Calculated properties

formula	case	method	remark	result
bare Mo(110) surface	ordered monolayer of the phosphonic acid C2H7O3P (R-PO(OH)2 → RPO3H* + ½ H2, R = ethyl), molecular coverage 3.58 nm⁻², 1 per periodic cell	optB88-vdW on rev-vdW-DF2 geometries	not checked against measurements	ΔE_rxn per molecule (vs uncoated surface + gas, negative if favourable) -2.92 eV
interstitial Ir in organosilicate glass (SiCOH) with a CH3/Si ratio of 2/3	q = +1, average of the lowest-energy sites of the cells	r2SCAN meta-GGA	the glass is a bond-switching model	q_Bader(Ir) 0.08 e; total spin magnetic moment 0 μB
clean W(110) surface	reaction Mo(CO)6 → Mo(CO)6* (between the inhibitors) at a full inhibitor layer of ethanol (bound by EtOH → C2H5O* + ½ H2; 6.7 per nm²), 1.48 nm² of surface per supercell	rev-vdW-DF2//r2SCAN+rVV10	not checked against measurements; the inhibitors move aside, over an unknown barrier; the top may be a constrained point on the way into the layer	transition-state energy relative to the separated reactants 2.59 eV; E_TS − E_IS, with the adsorbed state as initial state (IS) 2.93 eV
GaN (wurtzite), Be content 8.33% and Si content 8.33% of cation sites	zero pressure, one Ga40Be4Si4N48 SQS	DFT (PBEsol)	not checked against measurements	electromechanical coupling factor kt² 1.0 %
freestanding ZrO2 membrane with (110) faces and 6 cation layers, derived from the tetragonal P42/nmc polymorph	indices based on a 3.6 × 3.6 × 5.2 Å unit cell, 1×2 supercell, no adsorbates, symmetry imposed	HSE06 on r2SCAN+rVV10 geometries	not checked against measurements; keeps its phase only while its symmetry is held	γ_surf (mean of both faces) 1.66 J m-2; energy with respect to the bulk monoclinic (P21/c) phase 551.1 meV per cation; abs. face-to-face vacuum-level offset 0.00 eV
freestanding (10-10)-oriented film of wurtzite ZnO (P63mc, 6 cation layers thick)	cell: 2×1, cell area: 34 Å², HF uptake: 2 per face per cell	r2SCAN+rVV10	the same calculation in HSE06 missed its lab check; sensitive to the arrangement of H; the k-mesh can miss a band edge	IE from the bulk valence band edge (two-face mean) 8.07 eV
Ru adatom on Ir(111)	-	r2SCAN+rVV10	this method missed its lab check on barriers; functionals disagree on its spin	hopping diffusion barrier E_hop along the lowest-barrier direction 0.247 eV
polar dissociation of an isolated CoCl(NH2) molecule to CoCl⁺ and NH2⁻ by electron impact	-	PBE0-D3(BJ)//ωB97X-D3(BJ)	not checked against measurements	thermodynamic threshold energy at 0 K 11.43 eV